First-principles data

GGA-PBEsol gives CaLa3Te4 in P6_3/mmc an incompressibility of 54 GPa.